{"compound": "an O vacancy near the interface of HfO2/SiO2 on Si0.75Ge0.25(001) strained to Si", "system": "0.7 Å into the amorphous SiO2 from interface 1, the upper (001) face of Si0.75Ge0.25 against SiO2, total charge 0, reaction: Si-Si + H2 → Si-H + H-Si", "method": "r²SCAN+rVV10 + transition-state theory with a kT/h prefactor", "remark": "one path at one site in one model; not checked against measurements", "log10 of the zero-point-corrected reverse rate per second (at 125 °C)": -14.9, "log10 of the zero-point-corrected reverse rate per second (at 400 °C)": -3.3}
{"compound": "reaction EtCpH* → (EtCp)* + H* on Al/Ni-terminated NiAl(110)", "system": "EtCpH: 1-ethylcyclopentadiene", "method": "rev-vdW-DF2", "remark": "not checked against measurements", "reaction energy (each species adsorbed separately) [eV]": -0.20}
{"compound": "aqueous cleavage of the Si-O bond of Si(OSi(OH)3)2F-OSi(OH)3 (a cluster model of SiO2) by HF", "system": "3 extra explicit H2O, [etchant] = 1 M, associative pathway", "method": "ωB97M-V/SMD//B3LYP-D4", "remark": "this method missed its lab check; the change with temperature is unreliable", "Gibbs energy barrier at 80 °C (largest rise from the reactants or any minimum reached first) [kJ/mol]": 64.6, "log10 of the Eyring rate per bond in s⁻¹ (80 °C, 1 mol/L of etchant)": 3.3}
{"compound": "amorphous In-Ga-Zn-O (In:Ga:Zn = 2:1:2)", "system": "O atom (neighbours Zn at 1.90 Å (which has 5 O), Zn at 1.92 Å (4 O), In at 2.06 Å (5 O)), quenched, defect-free, sample ID 4, 1 eV broadening applied, energy calibrant: measured ZnO peak", "method": "LAK with a full core hole on r²SCAN geometries", "remark": "such values missed their lab check; a learned potential made the glass", "onset of the O K-edge absorption (where the cross-section reaches 0.25 Mb) [eV]": 531.43, "centroid of the O K-edge absorption (over 528 to 548 eV) [eV]": 538.24, "peak energy of the O K-edge absorption (1st of 3 peaks) [eV]": 534.1, "peak energy of the O K-edge absorption (2nd of 3 peaks) [eV]": 537.1, "peak energy of the O K-edge absorption (3rd of 3 peaks) [eV]": 542.3}
{"compound": "decomposition of surface-bound MoOCl4 to surface-bound MoCl4 and O on Mo(110) with 7.1 coadsorbed CH3 per nm²", "system": "simulation cell of 1.12 nm² in the surface plane", "method": "r²SCAN+rVV10//rev-vdW-DF2", "remark": "the same calculation in rev-vdW-DF2 missed its lab check on clean surfaces' barriers; the barrier may be too high, as the path starts above the reactants' lowest state; the layer rearranges into a higher form than its reference, and a lower one may exist", "energy of the transition state relative to the gas-phase reactant [eV]": -2.84, "energy of the transition state less that on the clean surface, both relative to the gas [eV]": 3.78}
{"compound": "NH adsorbed on Co/Si-terminated CoSi2(110)", "system": "simulation cell of 1.21 nm² in the surface plane", "method": "r²SCAN+rVV10//rev-vdW-DF2", "remark": "not checked against measurements; the surface itself rearranges; the thin slab's top layer has slid", "mean formation energy per adsorbate (15.7 per nm², against NH3(g) and H2(g)) [eV]": -0.18}
{"compound": "gaseous Ru(C6H6)", "system": "name: (benzene)ruthenium", "method": "binary-encounter-Bethe (BEB) theory on Hartree-Fock orbitals with an ωB97M-V threshold", "remark": "not checked against measurements; Hartree-Fock's electronic state may differ from DFT's", "peak total electron-impact ionization cross section [Å²]": 20.5, "electron energy at the peak of the ionization cross section [eV]": 71}
{"compound": "isolated system of one neutral chromium atom and one neutral krypton atom", "system": "lowest electronic state found, relative to the separated-atom limit", "method": "scalar-relativistic LDA", "remark": "not checked against measurements", "interaction energy (0.6 Å apart) [eV]": 818.2, "interaction energy (0.7 Å apart) [eV]": 494.3, "interaction energy (0.8 Å apart) [eV]": 303.8, "interaction energy (0.9 Å apart) [eV]": 188.1, "interaction energy (1 Å apart) [eV]": 119.6, "interaction energy (1.1 Å apart) [eV]": 78.43}
{"compound": "isolated system of one neutral tin atom and one neutral platinum atom", "system": "lowest state found, head-on (180° c.m. scattering), c.m. energies", "method": "scalar-relativistic r²SCAN", "remark": "not checked against measurements; lacks spin-orbit coupling, which matters here", "distance of closest approach (at 1 eV) [Å]": 1.867, "distance of closest approach (at 3 eV) [Å]": 1.815, "distance of closest approach (at 10 eV) [Å]": 1.690, "distance of closest approach (at 30 eV) [Å]": 1.511, "distance of closest approach (at 100 eV) [Å]": 1.258, "distance of closest approach (at 300 eV) [Å]": 1.009}
{"compound": "a-Al2O3 with an areal fluorine density of 7.2×10¹⁴ cm⁻²", "system": "reaction Al* + F* + HNMe2(g) → Al(NMe2)* + HF(g) at a top Al atom (originally bonded to 2 O and 2 F), lateral cell area of 1.11 nm²", "method": "HSE06-D3(BJ)//r²SCAN+rVV10", "remark": "not checked against measurements; one patch of a glass that a learned potential made; the surface is metastable, as it has a lower form", "reaction energy of the ligand's uptake [eV]": 0.87}
{"compound": "initially bare a-InGaZnO4 with 1.7 HF adsorbed per nm²", "system": "lateral cell area of 1.16 nm²", "method": "r²SCAN+rVV10", "remark": "a rebuilt layer, which a real surface needn't reach; from a provisional projection; one patch of a glass that a learned potential made", "mean ICOHP of the intact back bonds to O before the modification (surface Ga bonded to 1 F of the added atoms) [eV]": -5.68, "mean ICOHP of the intact back bonds to O after the modification (surface Ga bonded to 1 F of the added atoms) [eV]": -5.62}
{"compound": "slab model of the monoclinic HfO2 (010) surface (P21/c, free-standing, 6 cation layers)", "system": "after adsorption of 1 NH3 per 26 Å² on each of the two surfaces", "method": "r²SCAN+rVV10", "remark": "not checked against measurements; sensitive to the arrangement of H", "magnitude of the difference between its faces' vacuum levels [eV]": 0.01, "change in ionisation energy from the bare film (from the bulk band edge, mean of both faces) [eV]": -1.61}